Simulation summary

crystal & space group & system & theory & remark & result \\
\hline
TaB & Cmcm & - & RPBE//rev-vdW-DF2 & not checked against measurements & formation free energy at 200 °C including harmonic vibrational contributions -0.801 eV per atom; formation free energy at 300 °C including harmonic vibrational contributions -0.797 eV per atom; formation free energy at 400 °C including harmonic vibrational contributions -0.793 eV per atom \\
amorphous InGaZnO4 of low density (5.53 g/cm³) & - & O vacancy (charge +1; the missing O was bonded to 3 In and 1 Ga; nearest metals Ga at 2.2 Å, In at 2.3 Å, In at 2.4 Å, In at 2.8 Å and In at 3.0 Å) & LAK on r2SCAN geometries & not checked against measurements; a learned potential made the glass; this form is never the stable one in HSE06 & standard deviation of the complete electron paramagnetic resonance line shape from hyperfine coupling to indium, gallium and hydrogen nuclei 557.6 mT; RMS field spread σ_B of the whole In, Ga and H EPR hyperfine pattern about its center of gravity (largest single-nucleus contribution excluded) 5.7 mT; PR_spin (fraction of cell, ≈170 atoms) 0.032 \\
bare Cu(100) & - & ordered monolayer of the phosphonic acid C18H39O3P (R-PO(OH)2 → RPO3H* + ½ H2, R = octadecyl), 3.94 molecules per nm², 1 per cell & optB88-vdW on rev-vdW-DF2 geometries & not checked against measurements & energy of reaction per attached molecule starting from the unfunctionalised substrate and the gas (negative if downhill) -3.83 eV \\
HfF4(100) plus one HfF4 unit & - & ligand transfer F* + BCl3 → Cl* + BFCl2, which hands Cl to the added Hf atom (originally bonded to 6 F), 1.52 nm² surface cell & r2SCAN+rVV10 & - & new chlorine–hafnium bond length in the product 2.31 angstrom \\
Σ59 (7-13)[11-2] symmetric tilt grain boundary in rock-salt ZrN & - & - & DFT-PBEsol & not checked against measurements & W_sep 2.30 J/m^2 \\
Sb on N's site in free-standing monolayer h-BN & - & - & r2SCAN+rVV10 + SOC & the conduction band edge is a weakly bound state; such values missed their lab check & donor ionization energy (0/+1) 5.58 eV; (-1/0) charge transition level below the CBM 0.33 eV \\
interstitial N atom beneath the Pt(111) surface & - & least strongly bound atom of the N adlayer (4.2 nm⁻², 2 per cell), lowest-energy site at a depth of up to 2.15 Å, other adatoms remaining on the surface & rev-vdW-DF2 & - & height of the nitrogen atom over the uppermost atoms of the pristine surface -0.33 angstrom; nearest-neighbor N–Pt distance 1.92 angstrom; r(N···N) to the closest other N in the layer 4.52 angstrom; partial charge on N from Bader analysis -0.64 e \\
gas-phase reaction Ag(NEtMe) → AgH + MeN=CHMe & - & - & transition-state theory on ωB97M(2)//PBE0-D3(BJ) & not checked against measurements & log10 of the high-pressure-limit rate constant in s⁻¹ at 200 °C -3.0; log10 of the high-pressure-limit rate constant in s⁻¹ at 300 °C -0.1; log10 of the high-pressure-limit rate constant in s⁻¹ at 400 °C 1.9 \\
tetragonal (P42/nmc) ZrO2 with Sr on 3.12% of the cation sites and compensating vacancies on 1.56% of the O sites & - & clamped to the polar phase's (111) plane at +1% biaxial strain, in its own lowest orientation, one quasi-random Zr31SrO63 cell & DFT (LDA) & not checked against measurements & theoretical band gap (counting any defect levels) 3.8 eV \\
hydroxylated rutile SnO2(110), with 4.7 terminal OH and 4.7 bridging OH per nm² & - & full inhibitor layer of (dimethylamino)trimethylsilane (bound by SiMe3(NMe2) + H* → SiC3H9* + C2H7N), 1.29 nm² periodic slab, molecular surface concentration 2.3 nm⁻² & HSE06-D3(BJ)//r2SCAN+rVV10 & r2SCAN+rVV10 missed its lab check on layers' densities and losses; this layer may not form & average ΔE of reaction per molecule -0.95 eV; ΔE_r of re-attaching the weakest-held molecule -1.01 eV \\
a free-standing (100) film of 6 cation layers cut from polar orthorhombic (Pca21) HfO2 & - & polar axis c, bare & LDA on r2SCAN+rVV10 geometries & not checked against measurements & surface energy γ (mean of both faces) 1.9 J/m^2; E_rel (reference: bulk monoclinic P21/c) 551.1 meV per cation; energy of the parent bulk crystal relative to the bulk monoclinic (P21/c) phase 48.6 meV per cation; magnitude of the vacuum-level step across the film 0.00 eV \\
titanium trialuminide & I4/mmm, No. 139 & ruthenium at the titanium position & DFT-r2SCAN & - & q_Bader(Ru) -2.59 e; Ru magnetic moment 0.0 Bohr magnetons; relaxation volume ΔV_rel -7.3 Å³; closest Ru-Al contact 2.66 angstrom \\
AlMe2Cl adsorbed on amorphous SiO2 with 2.1 OSiMe3 and 2.1 OH per nm² & - & 0.69 intact molecules per nm² & r2SCAN+rVV10 & distant slab atoms move, so it may depend on the cell's size; one small patch, and a learned potential made the glass; the surface is metastable, as it has a lower form & closest bonding distance of adsorbate Al to surface O 1.95 angstrom; maximum change in Al–Cl bond length upon adsorption 0.073 angstrom; maximum change in Al–C bond length upon adsorption 0.019 angstrom \\
aqueous-phase reaction between HCl and Si(OH)(NHSiH3)3 forming SiH3(NH2) and SiCl(OH)(NHSiH3)2 & - & 1 M in pure H2O, no dissociation, no explicit solvent waters & LC-ωPBE-D3(BJ)/SMD//B3LYP-D4 & checked against only a few measurements & change in Gibbs energy on reaction at 25 °C -25.9 kJ mol⁻¹ \\
gas-phase ion-pair formation e⁻ + Ru(EtCp)Et(CO)2 → RuEt(CO)2⁺ + EtCp⁻ + e⁻ & - & - & r2SCAN-D4//ωB97X-D3(BJ) & not checked against measurements & thermodynamic threshold energy at 0 K 9.09 eV \\
clean (110)-oriented RuAl surface & - & surface Al atom (bonded to 6 Ru and 2 Al, and to F of the adsorbate; level with the adsorbate-free surface's top heavy atom; one of 2 alike) beside reacted F2 (split into 2 × F (on Al and Ru)), areal coverage of 1.00 per square nanometer & RPBE ΔSCF on r2SCAN+rVV10 geometries & its lab check passed, but had no case like this; its calibration, in a metal, may not carry over; other products may be lower & Al 2p3/2 core-level binding energy (CLBE, Fermi-level reference, aligned to one measured peak) 72.38 eV \\
Ga dangling bond (backed by two As and one O) with added F near the interface of Al2O3 on cation-terminated In0.5Ga0.5As(001) & - & In0.5Ga0.5As side of interface 2 with Al2O3 (lower In0.5Ga0.5As(001) face, cation-terminated), distance 0.3 Å & DFT-HSE06 & one site in one model; the site was built around H, so may be tight; a lower structure may be missing; the passivant also bonds to other atoms; not checked against measurements & energy required to remove the F atom to a free neutral atom at fixed defect charge 0 5.38 eV; binding energy relative to an isolated F atom (positive if bound) with the Fermi level at the valence band maximum of In0.5Ga0.5As 4.21 eV; binding energy relative to an isolated F atom with the Fermi level at midgap of In0.5Ga0.5As (positive = bound) 4.46 eV; binding energy relative to an isolated F atom with the Fermi level at the conduction band minimum of In0.5Ga0.5As (positive = bound) 4.72 eV \\
CH3CCHC(CH3)O on the Al-terminated (001) surface of θ-phase CuAl2 & - & - & optB88-vdW//rev-vdW-DF2 & the same calculation in rev-vdW-DF2 missed its lab check & formation energy E_f with respect to gaseous CH4, H2O and H2 3.18 eV \\
the sublimation Sb2Cl10(s) → Sb2Cl10(g) (SMILES [Cl][Sb-]1([Cl])([Cl])([Cl])[Cl+][Sb-]([Cl])([Cl])([Cl])([Cl])[Cl+]1) & - & molecular crystal, space group P21/c, 4 formula units per primitive cell & rev-vdW-DF2 & this method missed its lab check on differences between like compounds; probably too high, as the crystal has no thermal expansion or disorder & entropy change from crystal to vapour at 298 K and a pressure of 1 bar 201 J/(mol K) \\
aqueous reaction Si(NH2)3(N(SiH3)2) + H2SO4 → Si(NH2)3(OS(O)2(OH)) + SiH3(NHSiH3) & - & 1 M in pure H2O, no dissociation, no explicit solvent waters & LC-ωPBE-D3(BJ)/SMD//B3LYP-D4 & checked against only a few measurements & change in Gibbs energy on reaction at 25 °C -120.1 kJ mol⁻¹ \\
gaseous Sn(OEt) & - & name: ethoxotin & ωB97X-D3(BJ) & - & Hirshfeld charge on Sn 0.27 e; stockholder (Hirshfeld) charge on the EtO ligand -0.27 e; Sn Hirshfeld spin population 0.93; OEt Hirshfeld spin population 0.07 \\
amorphous multicomponent oxide with In, Ga and Zn cations in a mole ratio of 5:1:3 & - & In atom (with a share of the trapped electrons; neighbours O at 2.20, 2.21, 2.23 and 2.23 Å; nearest metal In at 2.99 Å; 1.8 Å from the defect) at an O vacancy (charge 0; the missing O was bonded to 4 In; nearest metals In at 1.8 Å, In at 2.2 Å, In at 2.3 Å, In at 2.5 Å and In at 3.7 Å) & LAK ΔSCF on r2SCAN geometries & not checked against measurements; a learned potential made the glass & indium 3d core-level binding energy minus its mean value in the film without defects -0.48 eV \\
tetragonal polymorph of ZrO2 (P42/nmc) & - & in-plane lattice fixed to the polar phase's (111) plane at +1% biaxial strain, most stable orientation of this phase & DFT-r2SCAN & not checked against measurements & ⟨ε_∞⟩ 5.06 \\
β-Si3N4(0001) with 6.0 NH2 and 6.0 NH per nm² & - & reaction N-H* + N-SiCl3* → (N)2SiCl2* + HCl (later ligand exchange; following N-H* + SiCl4 → N-SiCl3* + HCl; the grafted Si is bonded to one NH of the surface), 1.50 nm² cell & r2SCAN+rVV10 & - & ΔZPE‡ -0.09 eV; change in zero-point energy on reaction to the separated products -0.15 eV \\